Computed values

Compound & Space group & Case & Functional & Remark & Result \\
\hline
CH2CNC* dissociation into CH2C* and CN* on Ir(111) & - & - & harmonic transition-state theory on r2SCAN+rVV10//rev-vdW-DF2 & the same calculation in rev-vdW-DF2 missed its lab check on barriers & lg(k$_{fwd}$/s⁻¹) at 200 °C 6.7; lg(k$_{fwd}$/s⁻¹) at 300 °C 7.9; lg(k$_{fwd}$/s⁻¹) at 400 °C 8.8; log10 of the reverse rate constant in s⁻¹ at 300 °C, per site at unit coverages 1.9 \\
ligand-exchange equilibrium [VO$_{2}$(OH)$_{2}$]⁻ + C$_{2}$H$_{2}$O$_{4}$ ⇌ [VO$_{2}$(C$_{2}$O$_{4}$)(H$_{2}$O)]⁻ + H$_{2}$O in water & - & ligand, in any protonation state: oxalate & r2SCAN-D4/SMD//B3LYP-D4 with 12 explicit outer waters & not checked against measurements, and ωB97M-V/SMD's mean absolute error on binding constants is 1.8 log units & base-10 logarithm of the equilibrium constant at 25 °C 6.3 \\
one Ta atom on free-standing monolayer h-BN with a V_B + 3 O complex (single B vacancy, 3 rim atoms replaced by O) & - & - & r2SCAN+rVV10 & not checked against measurements; assumes that the spin changes freely & cross-layer diffusion barrier from the global-minimum site 1.86 eV \\
H$_{2}$O$_{2}$ adsorbate on a clean TiN(100) substrate & - & coverage 0.86 per nm², reacted: split into 2 × OH (on Ti), 1 O-O bond opened & r2SCAN+rVV10 & this method missed its lab check; other products may be lower & energy change on reactive adsorption of the gas-phase molecule (negative if exothermic) -6.07 eV \\
amorphous In-Ga-Zn oxide (In:Ga:Zn = 2:1:2) & - & O atom (bonded to 1 In, 1 Ga and 2 Zn; 3.52 Å from the defect) at an O vacancy (charge 0; the missing O was bonded to 2 In and 2 Zn; nearest metals Zn at 1.6 Å, Zn at 1.7 Å, In at 1.9 Å, In at 2.6 Å and Ga at 3.4 Å) & LAK on r2SCAN geometries & such values missed their lab check; a learned potential made the glass & electric quadrupole coupling constant C_Q of the O-17 nucleus 1.68 MHz \\
gas-phase reaction ZnCl(OtBu) → ZnCl(OH) + Me2C=CH2 & - & - & transition-state theory on ωB97M(2)//PBE0-D3(BJ) & not checked against measurements & log10 k∞ (s⁻¹) at 200 °C -13.3; log10 k∞ (s⁻¹) at 300 °C -8.5; log10 k∞ (s⁻¹) at 400 °C -5.1 \\
InGaZnO$_{4}$ quenched into the amorphous state at 3 K ps⁻¹ & - & 13 O atoms (those within 4 Å of the defect) at interstitial H (charge -1; as H on metal; nearest metals Zn at 1.6 Å, Zn at 1.8 Å, Ga at 2.8 Å, Ga at 3.0 Å and In at 3.1 Å) & r2SCAN & not checked against measurements; a learned potential made the glass; usually not the lowest form at this charge; without the cell's charged background, about 0.2 eV higher per unit of positive charge & average initial-state O 1s BE shift vs. the same atoms in the defect-free cell -0.09 eV \\
BaPtP & P213 & r2SCAN structure & HSE06 & - & product of bulk resistivity and electron mean free path, ρ₀λ, for constant mean free path 61.1 ×10⁻¹⁶ Ω m² \\